{"compound": "MnGeAs2", "space_group": "I-42d", "system": "share: 10", "method": "HSE06 with 10% exact exchange", "energy gap Eg from HSE06 with a mixing parameter of 10% [eV]": 1.10}